Calculated properties

clean monoclinic HfO2(001) substrate after O3 adsorption, molecular adsorbate, areal density 0.95 nm⁻² by r2SCAN+rVV10 (remark: the surface is metastable, as it has a lower form; at best metastable, as a reacted form is lower in r2SCAN+rVV10; a bond of the surface opens) → shortest bond from adsorbate O to surface Hf 2.09 Å, shortest bond from adsorbate O to surface O 1.47 Å, largest change in O-O bond length on adsorption 0.255 Å